Simulation summary

| Compound | Symmetry | System | Functional | Bulk elastic modulus [GPa] |
|---|---|---|---|---|
| Ag7Cu2Sn3 | P3m1 | - | PET-OMat-S (machine-learned potential) | 73 |
| Sr2CoPd3Zn4 | P-4m2 | - | PET-OMat-S (machine-learned potential) | 70 |
| Co2WSi3 | P-4m2 | - | MACE-MPA-0 (machine-learned potential) | 196 |
| In3Se2S | P3m1 | - | PET-OMat-S+D3(BJ) (machine-learned potential) | 25 |
| BaAgSi6 | P4/mmm | in the BaAgGa6 lattice | PET-OMat-S (machine-learned potential) | 29 |
| CrPt4Au3 | I4/mmm | - | MACE-MPA-0 (machine-learned potential) | 180 |
| Ag2HgSiS2Te2 | C2 | - | PET-MAD-S 1.6 (machine-learned potential) | 41 |
| CsRb3Gd4Se8 | R-3m | - | HSE12 | 37 |
| Ta2Al | I4/mmm | - | GGA-PBEsol | 173 |
| Ga3PBi2 | P4/mmm | - | GGA-PBEsol | 57 |
| TiNbNi2Al4 | Pmm2 | - | PET-OMat-S (machine-learned potential) | 132 |
| Mg2Cd3S5 | I-4m2 | in the Mg2Cd3Se5 lattice | r²SCAN | 32 |